Task: estimate the r2SCAN+rVV10 result for an isolated slab with 5 metal-atom layers built from bulk ferroelectric Pca21 HfO2 in the (111) orientation (polar axis c, with 3 HCl taken up on each face per 45 Å² cell) (remark: not checked against measurements).
Answer: mean cation–O bond length for 4-coordinate O on the positively polarized surface 2.16 Å, average Bader charge of 4-fold coordinated O on the positive polar surface -1.34 e, mean bond distance to the cations for 2-coordinate OH on the positively polarised face 2.12 Å, ⟨q_Bader⟩ for OH coordinated by 2 cations on the positive polar face -0.69 e, mean metal–H2O distance for H2O bonded to 1 metal atom at the positive polar face 2.24 Å and avg. Bader partial charge of H2O (bound to 1 cation, positive polar surface) 0.02 e

Q: What does r2SCAN+rVV10 give for an isolated slab with 6 metal-atom layers built from bulk ferroelectric Pca21 ZrO2 in the (010) orientation (polar axis c, with 2 × (O added as a peroxide) on each face per 27 Å² cell) (remark: not checked against measurements)?
A: The ⟨M–O⟩ bond length of 4-coordinated surface O atoms is 2.19 Å, the average Bader charge of 4-fold coordinated surface O is -1.35 e, the mean bond length of peroxide O bound to 1 cation (at the surface) is 1.97 Å, the mean Bader charge of peroxide O bound to 1 cation (at the surface) is -0.59 e, the mean bond length of peroxide O bound to 2 cations (at the surface) is 2.15 Å and the mean Bader charge of peroxide O bound to 2 cations (at the surface) is -0.65 e.

Task: estimate the r2SCAN+rVV10 result for a free-standing Hf0.5Zr0.5O2 slab (parent phase: tetragonal P42/nmc, orientation: (101), cation layers: 5) (indexed on a 3.6 × 3.6 × 5.2 Å cell, Hf and Zr in alternate planes, with 4 HF taken up on each face per 45 Å² cell) (remark: not checked against measurements; it may have no barrier to the lower form; sensitive to the arrangement of H; only metastable).
Answer: mean bond distance from O to its 4 nearest-neighbor cations at the surface where the vacuum level is higher 2.22 Å, average Bader charge of O bonded to 4 cations at the surface with the higher vacuum level -1.32 e, mean d(cation–H2O) for H2O bonded to 1 cation on the face with higher E_vac 2.35 Å and mean Bader charge on H2O coordinated to 1 cation on the higher-vacuum-level side 0.04 e